r2SCAN run on Ba3ScTi2O9 (space group P-3m1), neutral O vacancy (next to 1 Sc and 1 Ti), 30-atom cell (remark: doubtful) finished: total spin moment per cell = 0.000 Bohr magnetons
revM11 run on ordered PbSe0.5Te0.5 (space group R3m), selenium-site antimony (SbSe), sublattice concentration 1/7 (remark: doubtful) finished: total spin moment per cell = 1 Bohr magnetons
HSE06 run on PuO (space group R-3m), neutral oxygen vacancy (VO), 28-atom supercell finished: total spin moment per cell = 0.001 Bohr magnetons, maximum atom-resolved spin moment = 4.495 Bohr magnetons
r2SCAN+D3(BJ) run on In5GaP6 (space group Cm), neutral indium vacancy (VIn) (site 4 of 5), 36-atom supercell (remark: doubtful: the moment doesn't fit the electron count, so bands are partly filled on this k-mesh) finished: total spin moment per cell = 2.216 Bohr magnetons, maximum atom-resolved spin moment = 0.464 Bohr magnetons